DFT results

TaVO5(101) (Pnma)/WSe2(0001) (P6_3/mmc) stack by r2SCAN+rVV10 with HSE06 band edges => valence offset (film less substrate) -3.46 eV, conduction offset (film less substrate) -1.38 eV
Bi2S3(100) (Pnma)/GaAs(110) (F-43m) stack by r2SCAN+rVV10 with HSE06 band edges => valence offset (film less substrate) -1.57 eV, conduction offset (film less substrate) -1.25 eV
ZnTe(110) (F-43m)/Ba2BiSbO6(10-14) (R-3) stack by r2SCAN+rVV10 with HSE06 band edges => valence offset (film less substrate) 1.71 eV, conduction offset (film less substrate) 1.04 eV
MgO(100) (Fm-3m)/KYS2(0001) (R-3m) stack, lattice match 2 by r2SCAN+rVV10 with HSE06 band edges => valence offset (film less substrate) -3.67 eV, conduction offset (film less substrate) -0.226 eV
InAs(110) (F-43m)/PbF2(110) (Fm-3m) stack by r2SCAN+rVV10 with HSE06 band edges => valence offset (film less substrate) 3.28 eV, conduction offset (film less substrate) -1.86 eV
SrH2(001) (Pnma)/WSe2(0001) (P6_3/mmc) stack by r2SCAN+rVV10 with HSE06 band edges => valence offset (film less substrate) 0.0312 eV, conduction offset (film less substrate) 2.83 eV
RuAl2(111) (Fddd)/Sr4P2O(001) (I4/mmm) stack, lattice match 3 by r2SCAN+rVV10 with HSE06 band edges => valence offset (film less substrate) 1.65 eV, conduction offset (film less substrate) 0.335 eV
SmSI(0001) (R-3m)/MoTe2(0001) (P6_3/mmc) stack by r2SCAN+rVV10 with HSE06 band edges (remark: 4f levels left out) => valence offset (film less substrate) -1.62 eV, conduction offset (film less substrate) 0.345 eV
Ca3GeO(121) (Imma)/CaF2(110) (Fm-3m) stack by r2SCAN+rVV10 with HSE06 band edges => valence offset (film less substrate) 7.79 eV, conduction offset (film less substrate) -1.09 eV
BaI2(001) (Pnma)/AlGaN2(010) (Pmc2_1) [wurtzite (10-10)] stack, lattice match 3 by r2SCAN+rVV10 with HSE06 band edges => valence offset (film less substrate) -0.369 eV, conduction offset (film less substrate) -0.861 eV
ZnO(10-10) (P6_3mc)/YCrO3(110) (Pnma) stack by r2SCAN+rVV10 with HSE06 band edges => valence offset (film less substrate) -0.141 eV, conduction offset (film less substrate) -2.05 eV
TiO2(110) (P4_2/mnm)/Sr4P2O(110) (I4/mmm) stack by r2SCAN+rVV10 with HSE06 band edges => valence offset (film less substrate) -2.80 eV, conduction offset (film less substrate) -1.33 eV
La2O3(0001) (P-3m1)/MoTe2(0001) (P6_3/mmc) stack by r2SCAN+rVV10 with HSE06 band edges => valence offset (film less substrate) -0.822 eV, conduction offset (film less substrate) 3.24 eV
SnTe(110) (Fm-3m)/ZnSiAs2(110) (I-42d) stack by r2SCAN+rVV10 with HSE06 band edges => valence offset (film less substrate) 0.591 eV, conduction offset (film less substrate) -0.848 eV
R-3m KPrS2(10-14) on I-42d CuInSe2(110) by r2SCAN+rVV10 with HSE06 band edges (remark: 4f levels left out) => valence offset (film less substrate) -1.05 eV, conduction offset (film less substrate) 1.29 eV
P4/nmm BiOBr(001) on P4/nmm PbClF(001) by r2SCAN+rVV10 with HSE06 band edges => valence offset (film less substrate) 0.138 eV, conduction offset (film less substrate) -1.35 eV
Fm-3m ZrO2(111) on Fdd2 PtF4(100) by r2SCAN+rVV10 with HSE06 band edges => valence offset (film less substrate) 0.264 eV, conduction offset (film less substrate) 1.96 eV
SrO2(001) (I4/mmm)/TiPtGe(110) (F-43m) stack by r2SCAN+rVV10 with HSE06 band edges => valence offset (film less substrate) -2.78 eV, conduction offset (film less substrate) 0.416 eV
LaOF(101) (P4/nmm)/CaCrO4(100) (I4_1/amd) stack by r2SCAN+rVV10 with HSE06 band edges => valence offset (film less substrate) 1.50 eV, conduction offset (film less substrate) 4.33 eV
Fm-3m NaF(100) on R-3c GaF3(01-12) by r2SCAN+rVV10 with HSE06 band edges => valence offset (film less substrate) 4.95 eV, conduction offset (film less substrate) 6.03 eV
Rb2Se3(010) (Cmc2_1)/Si(110) (Fd-3m) stack, lattice match 3 by r2SCAN+rVV10 with HSE06 band edges => valence offset (film less substrate) -1.07 eV, conduction offset (film less substrate) -0.638 eV
P63/mmc InGaO3(0001) on Pnma LaFeO3(110) by r2SCAN+rVV10 with HSE06 band edges => valence offset (film less substrate) -2.03 eV, conduction offset (film less substrate) -2.39 eV
MgO(100) (Fm-3m)/Mg2Ge(110) (Fm-3m) stack by r2SCAN+rVV10 with HSE06 band edges => valence offset (film less substrate) -3.48 eV, conduction offset (film less substrate) 2.80 eV
GaP(110) (F-43m)/Y2Si2O7(110) (C2/m) stack by r2SCAN+rVV10 with HSE06 band edges => valence offset (film less substrate) 3.02 eV, conduction offset (film less substrate) -1.38 eV
AlP(110) (F-43m)/MoS2(0001) (P6_3/mmc) stack by r2SCAN+rVV10 with HSE06 band edges => valence offset (film less substrate) -0.595 eV, conduction offset (film less substrate) 0.224 eV
InSe(0001) (P-6m2)/PdSe(100) (P4_2/mbc) stack by r2SCAN+rVV10 with HSE06 band edges => valence offset (film less substrate) -0.0215 eV, conduction offset (film less substrate) 0.172 eV
I-42m Cu2CdSiTe4(001) on Fm-3m CaS(100) by r2SCAN+rVV10 with HSE06 band edges => valence offset (film less substrate) 1.43 eV, conduction offset (film less substrate) -0.824 eV
F-43m GaAs(100) on I4/mmm Ca2ZnN2(001) by r2SCAN+rVV10 with HSE06 band edges => valence offset (film less substrate) 0.583 eV, conduction offset (film less substrate) 0.290 eV
CaO(100) (Fm-3m)/RuSb2(101) (Pnnm) stack by r2SCAN+rVV10 with HSE06 band edges => valence offset (film less substrate) -2.35 eV, conduction offset (film less substrate) 2.45 eV
GeSb2Te4(0001) (R-3m)/AgGaTe2(101) (I-42d) stack by r2SCAN+rVV10 with HSE06 band edges => valence offset (film less substrate) 0.233 eV, conduction offset (film less substrate) -0.598 eV
K2Se(110) (Fm-3m)/Ge(110) (Fd-3m) stack, lattice match 3 by r2SCAN+rVV10 with HSE06 band edges => valence offset (film less substrate) -2.34 eV, conduction offset (film less substrate) -0.0495 eV
I-43d Sc4C3(110) on F-43m AlSb(110) by r2SCAN+rVV10 with HSE06 band edges => valence offset (film less substrate) 0.696 eV, conduction offset (film less substrate) 0.111 eV